DFT results

compound  system  method  remark  result
reactant complex of the gas-phase oxidative addition Rh(hfac)(CO) + SiH2Cl2 → RhH(SiHCl2)(hfac)(CO)  singlet; hfac: hexafluoroacetylacetonate  ωB97X-D3(BJ)  -  r(Si–H) of the scissile bond 1.47 angstrom; MBO(Si–H) for the bond broken during the reaction 0.96; r_Rh–Si (bond formed during the reaction) 2.29 angstrom; Rh-Si Mayer bond order (bond formed by the reaction) 0.89; r_Rh–H (bond formed during the reaction) 3.18 angstrom; Rh-H Mayer bond order (bond formed by the reaction) 0.00
the second transition state in the aqueous oxidation of the Si-H bond of Si(OSiH3)(SiH3)2-H (a cluster model of silicon's native oxide) by H2O2 with NH3  3 further explicit waters, etchant at 1 mol/L, its parts already together, multistep oxidation; at this point: H-O forms, Si-H breaks, O-O breaks and H transfer  B3LYP-D4/C-PCM  -  Si–H(leaving group) distance 1.629 angstrom; magnitude of the unstable-mode frequency 649 cm⁻¹
second intermediate in the aqueous cleavage of the Si-H bond of SiH(NH2)2-H (a cluster model of hydrogen-rich nitride or polysilazane) by OH⁻  3 further explicit waters, etchant at 1 mol/L, associative path; at this point: with the bond broken and a new group on the center  B3LYP-D4/C-PCM  -  Si–H(leaving group) distance 3.564 angstrom; length of the new Si-O bond 1.639 angstrom; ∠(new bond, bond to LG) 37 degrees
the intermediate in the aqueous oxidation of the Si-H bond of SiH2(GeH3)-H (a cluster model of SiGe) by H2O2 with F⁻  3 further explicit waters, etchant at 1 mol/L, its parts already together, multistep oxidation; at this point: adduct  B3LYP-D4/C-PCM  -  Si–H(leaving group) distance 1.490 angstrom; length of the new Si-O bond 1.912 angstrom; ∠(new bond, bond to LG) 91 degrees
the intermediate in the aqueous oxidation of the Si-H bond of SiH(SiH3)2-H (a cluster model of silicon) by HO2⁻  no further explicit waters, etchant at 1 mol/L, multistep oxidation; at this point: adduct  B3LYP-D4/C-PCM  -  Si–H(leaving group) distance 1.583 angstrom; length of the new Si-O bond 1.880 angstrom; ∠(new bond, bond to LG) 173 degrees
gas-phase oxidative addition Ru(Me-amd)2(CO) + SiH2Cl2 → RuH(Me-amd)2(SiHCl2)(CO)  Me-amd: N,N'-dimethylacetamidinate  ωB97X-D3(BJ)  the bond is only partly broken in the product  Si···H distance for the cleaved bond in the product 1.78 angstrom; Si–H Mayer bond order in the product (broken bond) 0.39; product Ru-Si bond length (bond formed by the reaction) 2.35 angstrom; MBO of the newly formed Ru–Si bond in the product 0.68; product Ru-H bond length (bond formed by the reaction) 1.61 angstrom; MBO of the newly formed Ru–H bond in the product 0.59